Simulation summary

Q: What does LDA + Kubo-Greenwood on PBEsol geometries give for randomly placed Au atoms on Al sites in AuAl2 in Fm-3m (5.8 per 100 lattice sites, or 9% of the Al sites, atoms at rest, averaged over directions) (remark: not checked against measurements; spin-orbit coupling, which is left out, would probably raise it)?
A: The residual (zero-temperature) resistivity is 17.1 μΩ·cm and the specific residual resistivity of the defects ρ_0/c is 2.9 μΩ cm per % of sites.

Q: What does ωB97X-D3(BJ) give for gaseous ZrF4(PH3)⁻ (doublet, anion of: tetrafluoro(phosphine)zirconium)?
A: The widest angle at zirconium between Zr–F and Zr–P bonds is 147 °.

Task: estimate the BEEF-vdW on rescaled rev-vdW-DF2 geometries result for Sb substituting for one Ir atom in the first layer of the Ir(111) surface (Sb displaced from the lattice site after relaxation) (remark: the same calculation in rev-vdW-DF2 missed its lab check on pure metals).
Answer: energy change on replacing one iridium atom with antimony drawn from gaseous SbH3 less 3/2 H2, the removed atom going to solid iridium -2.38 eV and segregation energy E_seg with respect to the same type of site at a depth of 4.4 Å (negative if this site is favoured) -2.22 eV

Q: What does ωB97M-V/C-PCM//B3LYP-D4 give for aqueous Si-O scission with H3PO4 as the etching species (Si(OH)2F-OSi(OH)3 cluster for SiO2) (3 extra explicit H2O, [etchant] = 1 M, associative pathway) (remark: this method missed its lab check)?
A: The relative Gibbs energy of the post-reaction complex (25 °C, separated reactants as zero) is 41.7 kJ mol⁻¹.